We ran LDA on monoclinic Ga$_2$BAlN$_3$As [Pm] (remark: doubtful: the gap is so narrow that the bands may be inverted) and found that its hole mass (harmonic mean over directions) is 0.350 m_e.
When rhombohedral ordered In$_{0.8}$Ga$_{0.2}$As$_{0.4}$P$_{0.6}$ [R3m] is calculated with LDA, the volume is 24.9 Å³/atom.
When rhombohedral Ga$_5$N$_2$As$_2$Sb [R3m] is calculated with SevenNet-0 (machine-learned potential), the volume is 19.9 Å³/atom.
We ran r2SCAN on HfZrO4 [Pmn21] and found that its lattice constant a is 3.333 Å, its lattice constant b is 5.559 Å, its lattice constant c is 6.483 Å, its density is 9.226 g/cm³, its mean distance to the nearest neighbour is 2.142 Å and its shortest distance from Hf to its first shell of neighbours is 2.131 Å.
We ran r2SCAN on rhombohedral Sc$_2$ZnGeO$_6$ [R3] (+3.6% shear deformation between [11$\bar{2}$0] and [1$\bar{1}$00]) and found that its static permittivity is 18.1.
We ran r²SCAN+SOC on tetragonal LuGeS [P4/nmm] and found that its density of states within about 0.2 eV of the Fermi level is 0.268 states/eV per atom.
When rhombohedral Ba$_2$ZnAl [R3m] is calculated with PBEsol, the density is 3.978 g/cm³, the mean distance to the nearest neighbour is 3.029 Å, the lattice constant a is 4.461 Å, the lattice constant c is 26.66 Å and the mean distance from the Zn site to its 3 nearest neighbours is 2.576 Å.
We ran PBEsol+D3(BJ) on tetragonal NaH$_2$N [P$\bar{4}$2$_1$m] (biaxially strained by -0.5% in the (001) plane) and found that its energy relative to the unstrained cell is 0.099 meV/atom and its mean in-plane stress, positive in tension is -0.362 GPa.
We ran SevenNet-l3i5 (machine-learned potential) on SrCu2 [Fd-3m] and found that its lowest optical phonon at the zone centre (negative if imaginary) is 71.33 cm⁻¹.
When orthorhombic Zr$_2$TiTe$_2$ [Cmcm] is calculated with rVV10, the energy of formation is -0.58 eV/atom.
When rhombohedral CrRu$_2$Sn [R$\bar{3}$m] is calculated with WC, the net moment is 0.00 μB/atom.
We ran HSE06 on tetragonal Nb$_2$Tl [I4/mmm] and found that its density of states within about 0.2 eV of the Fermi level is 0.486 states/eV per atom, its mean Fermi velocity is 5.413 10⁵ m/s, its shear modulus (Hill average) is 80.76 GPa, its Young's modulus (Hill average) is 204.3 GPa, its elastic constant C11 is 234.5 GPa and its elastic constant C12 is 136.4 GPa.